| Compound | Symmetry | Theory | Integrated intensity of the strongest infrared band [km/mol per formula unit] | Total IR intensity per unit volume [km/mol per Å³] | IR intensity ratio I_max/ΣI [%] | Highest zone-centre vibrational wavenumber excluding the longitudinal-optical (LO) shift [cm-1] |
|---|---|---|---|---|---|---|
| gallium iron oxide | R-3, No. 148 | r2SCAN+U+rVV10 | 1533 | 89.33 | 35 | 690 |